First-principles data

Q: What does PET-OMAD-S+D3(BJ) (machine-learned potential) give for InGaSe2 (space group P-6m2)?
A: The polycrystalline shear modulus in the Voigt-Reuss-Hill approximation is 17.92 GPa, the VRH Young's modulus is 46.11 GPa, the C11 is 79.90 GPa, the C12 is 26.92 GPa, the C13 is 16.10 GPa and the C33 is 54.79 GPa.

Task: estimate the PET-OMat-S (machine-learned potential) result for CoPtGeSi (space group P2_1).
Answer: volume 14 Å³ per atom